Compound	Space group	Method	Result
perrierite-type Ti₅Sr₄Si₄O₂₂	C2/m	r2SCAN	bulk modulus B0 141 GPa
MnScAsO	P4/nmm	r2SCAN	ΔE to next VB (same spin) 0.00 eV
WV₂Ti	P4/mmm	r2SCAN	absolute local spin moment on Ti including SOC 0.54 μB; absolute local spin moment on V including SOC 0.88 μB; absolute local spin moment on W including SOC 0.27 μB; total spin magnetic moment with spin-orbit coupling 2.45 μB per formula unit
calcium titanium silicate	C2/c	r2SCAN	electron band mass 2.00 m0
InYPb₂S₅	Cmc2₁	r²SCAN+rVV10	principal EFG component Vzz at the Y site 2.13 ×10²¹ V/m²; electric field gradient asymmetry η at the yttrium nucleus 0.79; principal EFG component Vzz at the In site 10.9 ×10²¹ V/m²; electric field gradient asymmetry η at the indium nucleus 0.93; absolute value of eQV_zz/h at the indium nucleus 204 MHz; highest nuclear quadrupole resonance frequency of indium 31.5 MHz
FeCu₃La₂Sr₂O₁₀	Pbam	r²SCAN+U	mean Bader atomic volume of strontium 15.7 Å³; mean Bader atomic volume of lanthanum 17.4 Å³; mean Bader atomic volume of copper 10.5 Å³; mean Bader atomic volume of iron 6.9 Å³; mean Bader atomic volume of oxygen 12.1 Å³
TlZnInCl6	P312	r²SCAN+rVV10	Zn–Cl nearest-neighbor distance 2.46 angstrom; In–Cl nearest-neighbor distance 2.53 angstrom; Tl–Cl nearest-neighbor distance 3.15 angstrom
Ir₃Gd₁₁Br₁₅	P6₃/m	r²SCAN+rVV10	Gd–Ir nearest-neighbor distance 2.68 angstrom; Gd–Br nearest-neighbor distance 2.88 angstrom